Simulation summary

an SnS-type monolayer of SnSiSSe (Si and Se above, Sn and S below), in a form with the polar displacement turned along the zigzag axis, on the polar form's lattice
functional: DFT-LDA
remark: not checked against measurements
ΔE vs. the polar structure: 46.61 meV per 4-atom cell

PbSnSSe monolayer of the SnS structure type whose top side carries Sn and S and whose bottom side carries Pb and Se, in a form with no polar shift, on its own relaxed lattice
functional: r2SCAN+rVV10
remark: not checked against measurements
ΔE vs. the polar structure: 72.19 meV per 4-atom cell